ferroelectric orthorhombic hafnia, pair made of F incorporated on the O sublattice and an interstitial H atom, charge -1, spin 1/2, on the O site with 3 Hf at a mean 2.10 Å, about C1 symmetry, nucleus: O with 3 Hf at 2.07 to 2.15 Å, 2.07 Å from the atom with the most spin by r²SCAN on HSE06 geometries (remark: this charge is never the stable one; the electron may be partly the host's own; in a test radical the isotropic part was over 25% off the all-electron value) => isotropic hyperfine interaction with the oxygen-17 nucleus -14.1 MHz, electron–nuclear dipolar coupling constant T for ¹⁷O (A∥ = A_iso + 2T) -5.43 MHz
α-aluminum oxide (space group R-3c, #167), Au incorporated on the Al sublattice, charge +1, spin 1/2, about C1 symmetry, nucleus: O with 3 Al at 1.84 to 2.00 Å and 1 Au at 2.16 Å, 2.16 Å from the atom with the most spin by DD-PBE0 on HSE06 geometries => isotropic hyperfine interaction with the oxygen-17 nucleus -79.7 MHz, electron–nuclear dipolar coupling constant T for ¹⁷O (A∥ = A_iso + 2T) -40.5 MHz, Voronoi spin population of the atom 0.226 electrons